Calculated properties

the study of a defect (r²SCAN, against HSE06's band edges) gives hydrogen in an interstitial position (H_i) in HgZn2Be3Te6 [Pmc2_1] a defect formation energy E_f (EF at midgap, most favorable chemical potentials) of 1.37 eV.
the study of a defect (r²SCAN, against HSE06's band edges) predicts that substitutional palladium on the silver site (Pd_Ag) in AgPN2 [I-42d] has a defect formation energy E_f (EF at midgap, most favorable chemical potentials) of 1.11 eV.
the study of a defect (r²SCAN, against HSE06's band edges) gives B on Si's site in Be2GeSiN4 [Pc] a defect formation energy E_f (EF at midgap, most favorable chemical potentials) of 0.72 eV.
the study of a defect (r²SCAN+rVV10, against HSE06's band edges, with one trapped carrier's self-interaction removed) gives substitutional germanium on the arsenic site (Ge_As) in zincblende AlAs a defect formation energy E_f (EF at midgap, most favorable chemical potentials) of 0.64 eV.
the study of a defect (r²SCAN, against HSE06's band edges) predicts that interstitial H in chalcopyrite ZnSiAs2 [I-42d] has a defect formation energy E_f (EF at midgap, most favorable chemical potentials) of 1.84 eV.
the study of a defect (r²SCAN, against HSE06's band edges) gives hydrogen in an interstitial position (H_i) in B3As2P [Cc] a defect formation energy E_f (EF at midgap, most favorable chemical potentials) of 2.95 eV.
the study of a defect (r²SCAN+rVV10, against HSE06's band edges, with one trapped carrier's self-interaction removed) predicts that N on O's site in TiGeO3 [R-3] has a defect formation energy E_f (EF at midgap, most favorable chemical potentials) of 1.48 eV.
the study of a defect (r²SCAN+rVV10, against HSE06's band edges, with one trapped carrier's self-interaction removed) gives substitutional chlorine on the sulfur site (Cl_S) in Ag2TiS3 [P3] a defect formation energy E_f (EF at midgap, most favorable chemical potentials) of 0.01 eV.
the study of a defect (r²SCAN, against HSE06's band edges) gives copper in an interstitial position (Cu_i) in BeSiN2 [P4_12_12] a defect formation energy E_f (EF at midgap, most favorable chemical potentials) of 4.78 eV and a formation energy of interstitial Cu at mid-gap, referenced to elemental Cu of 4.78 eV.
the study of a defect (r²SCAN, against HSE06's band edges) predicts that hydrogen in an interstitial position (H_i) in CaTa2O6 [Pnma] has a defect formation energy E_f (EF at midgap, most favorable chemical potentials) of -0.26 eV.
the study of a defect (r²SCAN+rVV10, against HSE06's band edges, with one trapped carrier's self-interaction removed) gives substitutional calcium on the neodymium site (Ca_Nd) in BaNd2PdO5 [P4/mbm] a defect formation energy E_f (EF at midgap, most favorable chemical potentials) of -0.51 eV.
the study of a defect (r²SCAN+rVV10, against HSE06's band edges) gives interstitial H in PbCd9Be10Te20 [I-4] a defect formation energy E_f (EF at midgap, most favorable chemical potentials) of 1.45 eV.
the study of a defect (r²SCAN, against HSE06's band edges) gives hydrogen in an interstitial position (H_i) in CuGa2TaN4 [Pmn2_1] a defect formation energy E_f (EF at midgap, most favorable chemical potentials) of 1.02 eV.
the study of a defect (r²SCAN+rVV10, against HSE06's band edges) gives substitutional phosphorus on the sulfur site (P_S) in AgCuGaAlS4 [I-4] a defect formation energy E_f (EF at midgap, most favorable chemical potentials) of 0.96 eV, an acceptor-related emission peak energy of 1.29 eV and a classical energy barrier to non-radiative capture at the defect of 2.67 eV.
the study of a defect (r²SCAN+rVV10, against HSE06's band edges) predicts that interstitial H in LiCuZn4In2Te8 [P-42m] has a defect formation energy E_f (EF at midgap, most favorable chemical potentials) of 2.00 eV.
the study of a defect (r²SCAN, against HSE06's band edges) predicts that hydrogen in an interstitial position (H_i) in CaIn2P2 [P6_3/mmc] has a defect formation energy E_f (EF at midgap, most favorable chemical potentials) of 1.77 eV.